- rhombohedral Ca2Cu3Si in R-3m, #166: r2SCAN volume-specific absorption cross-section σ_abs/V of a small sphere in H₂O (400–700 nm) 30 μm²/μm³, volume-specific absorption cross-section σ_abs/V of a small sphere in H₂O (700–1350 nm) 4.3 μm²/μm³
- Ba2Au7Ga in P-4m2: r2SCAN volume-specific absorption cross-section σ_abs/V of a small sphere in H₂O (400–700 nm) 26 μm²/μm³, volume-specific absorption cross-section σ_abs/V of a small sphere in H₂O (700–1350 nm) 5.9 μm²/μm³
- NiPtZn3 in C2/c: r2SCAN volume-specific absorption cross-section σ_abs/V of a small sphere in H₂O (400–700 nm) 19 μm²/μm³, volume-specific absorption cross-section σ_abs/V of a small sphere in H₂O (700–1350 nm) 5.2 μm²/μm³
- ScRu2Si in Cmcm: r2SCAN volume-specific absorption cross-section σ_abs/V of a small sphere in H₂O (400–700 nm) 13 μm²/μm³, volume-specific absorption cross-section σ_abs/V of a small sphere in H₂O (700–1350 nm) 4.5 μm²/μm³
- YAg6In6 in Immm: r2SCAN volume-specific absorption cross-section σ_abs/V of a small sphere in H₂O (400–700 nm) 12 μm²/μm³, volume-specific absorption cross-section σ_abs/V of a small sphere in H₂O (700–1350 nm) 3.6 μm²/μm³
- Sc2Pd6B in R-3m: r2SCAN volume-specific absorption cross-section σ_abs/V of a small sphere in H₂O (400–700 nm) 11 μm²/μm³, volume-specific absorption cross-section σ_abs/V of a small sphere in H₂O (700–1350 nm) 4.6 μm²/μm³
- BaCa2Ir in Cmcm: r2SCAN+rVV10 volume-specific absorption cross-section σ_abs/V of a small sphere in H₂O (400–700 nm) 23 μm²/μm³, volume-specific absorption cross-section σ_abs/V of a small sphere in H₂O (700–1350 nm) 7.6 μm²/μm³
- SrPtGa4 in Cmcm: r2SCAN volume-specific absorption cross-section σ_abs/V of a small sphere in H₂O (400–700 nm) 16 μm²/μm³, volume-specific absorption cross-section σ_abs/V of a small sphere in H₂O (700–1350 nm) 3.6 μm²/μm³
- Y2RhIrGa in Imm2: r2SCAN volume-specific absorption cross-section σ_abs/V of a small sphere in H₂O (400–700 nm) 15 μm²/μm³, volume-specific absorption cross-section σ_abs/V of a small sphere in H₂O (700–1350 nm) 5.9 μm²/μm³
- cubic RhPdAuSn in F-43m, #216: r2SCAN volume-specific absorption cross-section σ_abs/V of a small sphere in H₂O (400–700 nm) 21 μm²/μm³, volume-specific absorption cross-section σ_abs/V of a small sphere in H₂O (700–1350 nm) 7.4 μm²/μm³
- SrAg in Pnma: r2SCAN volume-specific absorption cross-section σ_abs/V of a small sphere in H₂O (400–700 nm) 42 μm²/μm³, volume-specific absorption cross-section σ_abs/V of a small sphere in H₂O (700–1350 nm) 6.4 μm²/μm³
- monoclinic Sr3Ge3Si in C2/m, #12: r2SCAN volume-specific absorption cross-section σ_abs/V of a small sphere in H₂O (400–700 nm) 13 μm²/μm³, volume-specific absorption cross-section σ_abs/V of a small sphere in H₂O (700–1350 nm) 5.4 μm²/μm³
- ScCuAs2 in I4/mmm: r2SCAN volume-specific absorption cross-section σ_abs/V of a small sphere in H₂O (400–700 nm) 14 μm²/μm³, volume-specific absorption cross-section σ_abs/V of a small sphere in H₂O (700–1350 nm) 4.9 μm²/μm³
- orthorhombic Ag5GaAl in Cmcm, #63: r2SCAN volume-specific absorption cross-section σ_abs/V of a small sphere in H₂O (400–700 nm) 17 μm²/μm³, volume-specific absorption cross-section σ_abs/V of a small sphere in H₂O (700–1350 nm) 3.2 μm²/μm³
- cubic Mg6In2N in Fm-3m, #225: r2SCAN volume-specific absorption cross-section σ_abs/V of a small sphere in H₂O (400–700 nm) 14 μm²/μm³, volume-specific absorption cross-section σ_abs/V of a small sphere in H₂O (700–1350 nm) 5.8 μm²/μm³
- cubic Fe2ZrAl in Fm-3m, #225: r2SCAN volume-specific absorption cross-section σ_abs/V of a small sphere in H₂O (400–700 nm) 13 μm²/μm³, volume-specific absorption cross-section σ_abs/V of a small sphere in H₂O (700–1350 nm) 5.1 μm²/μm³